rev-vdW-DF2 run on α-cristobalite SiO2(101) with 4.9 single silanols per nm², band of the Si-O stretch of OH bonded to Si (mixed with the bend of OH bonded to Si; motion of the slab's own bonds; one mode per cell) at the reacting site before the step O-Hf(OMe)3* + H2S → O-Hf(OMe)2(SH)* + MeOH (earlier: Hf(OMe)4 monomer binds at O-H and loses OMe as MeOH), 1.6 nm² cell finished: mean length of the stretching bonds = 1.631 Å
r2SCAN+rVV10 run on amorphous InGaZnO4 with 6.9 OH/nm², band of the O-H stretch of weakly hydrogen-bonded OH bonded to two Zn (one mode per cell) at the reacting site before the step O-H* + O-MoO2Cl* → (O)2MoO2* + HCl (earlier: MoO2Cl2 binds at O-H and loses Cl as HCl), simulation cell of 1.2 nm² (remark: one small patch, and a learned potential made the glass) finished: mean length of the stretching bonds = 0.965 Å, Cartesian force constant between the bond's two atoms (along the bond) = 48.0 eV/Å², hydrogen-bond length from H to Cl = 2.57 Å
r2SCAN+rVV10 run on Si(100)-(2×1), with one OH and one H on each dimer, and every OH on the same side of the row, band of the Si-H stretch of SiH bonded to three Si (2 modes per cell) at the reacting site before the step O-H* + O-MoO2Cl* → (O)2MoO2* + HCl (earlier: MoO2Cl2 binds at O-H and loses Cl as HCl), 1.2 nm² cell finished: mean length of the stretching bonds = 1.493 Å, Cartesian force constant between the bond's two atoms (along the bond) = 16.1 eV/Å²
rev-vdW-DF2 run on amorphous Si3N4 with 4.3 NH2/nm² and 4.3 NH/nm², band of the symmetric N-H stretch of weakly hydrogen-bonded NH2 bonded to Si (one mode per cell) at the reacting site after the step N-H* + Hf(NMe2)4 → N-Hf(NMe2)3* + HNMe2, simulation cell of 1.2 nm² (remark: one small patch, and a learned potential made the glass; the product may have lower forms) finished: mean length of the stretching bonds = 1.024 Å
PBEsol run on hydroxyl-terminated α-Al2O3(0001) (15.3 μ-OH/nm²), band of the symmetric Hf-O stretch of O bonded to two Al and Hf (mixed with the Al-O stretch of O bonded to two Al and Hf; skeletal bend at Al bonded to six O; one mode per cell) at the reacting site after the step O-H* + O-Hf(OH)3* → (O)2Hf(OH)2* + H2O (earlier: HfCl4 binds at O-H and loses Cl as HCl, then H2O replaces the grafted group's Cl with OH, releasing HCl (three times)), simulation cell of 1.4 nm² (remark: the product may have lower forms) finished: mean length of the stretching bonds = 1.961 Å
r2SCAN+rVV10 run on (2×2)-O/Ru(0001), 0.25 ML in hcp hollow sites, band of the Al-C stretch of CH3 bonded to Al and Ru (mixed with the symmetric Ru-O stretch of O bonded to Al and three Ru; Al-C stretch of CH3 bonded to Al; the lower in wavenumber of 2 such; one mode per cell) at the reacting site after the step AlMe3 → AlMe2* + Me*, simulation cell of 1.0 nm² (remark: the product may have lower forms) finished: mean length of the stretching bonds = 1.989 Å, Cartesian force constant between the bond's two atoms (along the bond) = 8.8 eV/Å², share of the named motion in the band = 28 %